Simulation summary

formula	symmetry	system	theory	calculated width of the largest electronic gap close to EF [eV]	calculated ε(lowest unoccupied) − ε(highest occupied) [eV]
ScGaN2	Cm	Sn substituting for Ga (site 2 of 2), 1 in 8	HSE06 hybrid DFT	2.655	0.000
ordered Hf0.6Ti0.4S2	-	Se-on-S substitution (site 3 of 5) in a sheet, 1 in 20	HSE06 hybrid DFT	1.368	1.368